Computed values

Formula & Space group & System & Method & Remark & Result \\
\hline
amorphous multicomponent oxide with In, Ga and Zn cations in a mole ratio of 1:1:4 & - & O atom (bonded to 1 In and 3 Zn; to 2 In and 2 Zn without the defect; 2.72 Å from the defect) at an O vacancy (charge +2; the missing O was bonded to 4 Zn; nearest metals Zn at 1.9 Å, Zn at 2.0 Å, Zn at 2.2 Å, Zn at 2.5 Å and Zn at 3.4 Å) & DFT-r2SCAN & not checked against measurements; a learned potential made the glass; includes a lasting rearrangement of the glass; without the cell's charged background, about 0.2 eV higher per unit of positive charge; with the core hole its sign may differ & O 1s BE shift (initial state only) vs. mean O BE of the defect-free film 0.56 eV; O 1s BE shift (initial state only, same atom, defective minus pristine) 0.29 eV \\
W(110)/w-Al0.67Sc0.33N(0001)/W(110) capacitor in short circuit & - & 8 cation planes thick, ordered alloy with zigzag chains of the rarer cation, bcc W strained to fit the film, abrupt single-domain model, with 1 N added for each outermost cation at its top interface, polarized toward the top interface & PBEsol on r²SCAN+rVV10 geometries & the same calculation in HSE06 missed its lab check & electron Schottky barrier height with polarization pointing away from the interface 0.79 eV; n-type Schottky barrier with polarisation pointing towards the interface 1.63 eV; hole SBH at the interface on the tail side of the polarization vector 2.11 eV; hole Schottky barrier height with polarization pointing toward the interface 1.27 eV \\
gallium phosphide (GaP) & F-43m, cubic & recoil event initiated on the gallium sublattice, one simulation of a primary knock-on atom with 4 bonds to phosphorus, 0 K cell of 144 atoms, launched with 9.95 eV roughly 3° off [-1-1-1] and 68° from head-on toward a bonded neighbor, launch line passing 2.1 Å from the phosphorus atom 4.0 Å ahead & r²SCAN molecular dynamics & - & potential energy increase ΔU with respect to the ideal lattice after 58.98 fs 6.15 eV; potential energy increase ΔU with respect to the ideal lattice after 87.47 fs 7.19 eV; potential energy increase ΔU with respect to the ideal lattice after 129.21 fs 8.09 eV; potential energy increase ΔU with respect to the ideal lattice after 197.04 fs 8.35 eV; potential energy increase ΔU with respect to the ideal lattice after 290.95 fs 8.08 eV; potential energy increase ΔU with respect to the ideal lattice after 437.05 fs 7.81 eV \\
ZnSe & F-43m & N on Se's site at the Zn core of the 30° Shockley partial, Burgers vector 1/6⟨112⟩, line along ⟨110⟩, glide plane (111), core structure: glide set, unreconstructed, one defect per 16.0 Å of line & DFT-r2SCAN & this method missed its lab check in Si; includes the potential of a charged line, which depends on the cell & dislocation binding energy for a Fermi level 0.57 eV above the valence band maximum, positive if attractive 0.83 eV; dislocation binding energy for a Fermi level 1.56 eV above the valence band maximum, positive if attractive 0.83 eV \\
HfO2(-111) (monoclinic, hydroxylated, 2.3 terminal OH nm⁻² + 2.3 bridging OH nm⁻²) & - & N atom (in C16H41HfN4; bonded to H, 2 C and Hf) of reacted Hf(NEt2)4 (turned into C16H41HfN4 (with H from the slab, on O)), coverage 0.57 × 10¹⁴ cm⁻² & r²SCAN ΔSCF on r²SCAN+rVV10 geometries & its lab check passed, but had no case like this; other products may be lower & E_B(N 1s) (adsorbate-free surface E_vac = 0, calibrated to one experimental line) 404.34 eV \\
RuF5 + HCOOH → Ru(HCOO)F4 + HF (gas-phase protonolysis) & - & - & ωB97X-D3(BJ) & - & bond length r(Ru–F) (reactant 1, reacting bond) 1.83 Å; Ru–F Mayer bond order in the first reactant (reacting bond) 0.89; Ru Hirshfeld charge (first reactant) 1.02 e; reacting H-O bond distance in reactant 2 0.97 Å; Mayer bond order of the reacting H-O bond in the second reactant 0.95 \\
solid Mg(tmeda)(hfac)2 & - & molecular solid crystallizing in C2/c, primitive cell containing 2 formula units & rev-vdW-DF2 & this method missed its lab check on differences between like compounds & ΔZPE of sublimation -3.1 kJ mol⁻¹ \\
amorphous multicomponent oxide with In, Ga and Zn cations in a mole ratio of 1:3:2 & - & O atom (bonded to 1 In, 1 Ga and 1 Zn at 1.82 to 2.24 Å), defect-free, melt-quenched sample 6 & DFT-r2SCAN & such values missed their lab check; a learned potential made the glass & ¹⁷O quadrupolar coupling constant C_Q 2.73 MHz; EFG tensor asymmetry 0.80 \\
splitting of SiH3N(CH3)2* into N(CH3)2* and SiH3* on the (010) face of NiSi terminated by nickel and silicon (b the shortest axis, c the longest) & - & - & harmonic transition-state theory on rev-vdW-DF2 & this method missed its lab check on barriers; a pose with a barely broken bond is lower & log10 of the reverse rate constant in s⁻¹ at 300 °C, per site at unit coverages 8.5 \\
amorphous In-Ga-Zn oxide (In:Ga:Zn = 3:2:1) & - & In atom (with a share of the trapped electrons; neighbours O at 2.12, 2.12, 2.17 and 2.45 Å; nearest metal In at 2.90 Å; 1.69 Å from the defect) at an O vacancy with one H 2.8 Å away (charge -1; as H on metal; the missing O was bonded to 4 In; the metals nearest to the vacant site are In at 1.7 Å, In at 2.0 Å, In at 2.2 Å, In at 2.4 Å and Ga at 3.4 Å) & DFT-r2SCAN & a learned potential made the glass; it may ionize in a larger cell; metals trap two of the electrons, and in HSE06 such forms are almost never as stable as charge +1 & excess s-electron population in the atomic sphere over that of the same atom in the absence of the defect 0.14 \\
aqueous [Al(C2H4NO2)3] & - & octahedral, singlet, ligand bound by 3 amine N and 3 carboxyl O; ligand, in any protonation state: glycinate & B3LYP-D4/C-PCM with no outer waters & - & length of the N–H bond to the most positive H atom 1.023 Å; zero-point energy (ZPE) 564.4 kJ mol⁻¹; coordination number of the Al center 6 \\
Si(110), with one H on each top Si atom & - & ordered monolayer of the alkyne C12H5F17 (Si-H* + R-C≡CH → Si-CH=CHR*, R = 1H,1H,2H,2H-perfluorodecyl), 2.39 molecules per nm², 1 per cell & rev-vdW-DF2 & this kind of calculation missed its lab check; such tilts were far too large & chain tilt angle from the surface normal 54 degrees \\